Computed values

Q: What does r2SCAN give for the Σ57 (227)[1-10] symmetric tilt grain boundary in fcc Rh (remark: not checked against measurements)?
A: The W<sub>sep</sub> referenced to bulk-cut surfaces after relaxation is 4.25 J/m2 and the work of cohesion of the perfect crystal across the grain-boundary planes is 5.43 J/m2.

Task: estimate the r2SCAN+rVV10 result for a (100) slab in vacuum with 8 cation layers cleaved from bulk rock-salt MgO (space group Fm-3m) (2×2 supercell, 5 H<sub>2</sub>O adsorbed on each surface per 35 Å² cell) (remark: not checked against measurements).
Answer: average q<sub>Bader</sub> of surface H<sub>2</sub>O bound to 1 cation -0.04 e

Task: estimate the HSE06 on r2SCAN+rVV10 geometries result for GaN in the zinc blende structure with compensating vacancy concentrations of 2.08% on the cation sublattice and 2.08% on the nitrogen sublattice (supercell of Ga<sub>47</sub>N<sub>47</sub>, σ<sub>ij</sub> = 0 for all components) (remark: not checked against measurements).
Answer: valence-band-edge shift from the wurtzite phase, referenced to the anions 0.06 eV and conduction-band offset relative to the wurtzite phase, aligned at the anions -0.85 eV

Q: What does PBE0-D3(BJ)/SMD//B3LYP-D4 with no outer waters give for the aqueous conversion of [Cu(CH3O3S)(H2O)3] (roughly tetrahedral, singlet, ligand bound by 1 sulfuryl O) to [Cu(CH3O3S)(H2O)2] (T-shaped, singlet, ligand bound by 1 sulfuryl O) (balanced by liquid water; ligand, in any protonation state: methanesulfonate) (remark: not checked against measurements)?
A: The standard Gibbs energy change at 25 °C is -9.4 kJ/mol.